First-principles data

palmierite-type Nb2Ba3O8 by DD-RSH-CAM with spin-orbit coupling → computed band gap E_g 7.67 eV
W4Gd2O15 in P2_1/c by r2SCAN+U+rVV10 (remark: the magnetic order is undecided) → net spin moment 0.00 μB per atom
Co3Fe2 in I4/mmm by r2SCAN → computed band gap E_g 0.00 eV
monoclinic double perovskite NbScSr2O6 by r2SCAN+rVV10 → maximum acousto-optic figure of merit M_2 for longitudinal waves 0.30 10⁻¹⁵ s³/kg, max. Brillouin FOM (n⁷p²/ρv) 33.0 10⁻⁹ m² s/kg, pressure dependence of the mean index of refraction d⟨n⟩/dP 0.20 10⁻³ per GPa, maximum stress-optic constant C 4.46 per TPa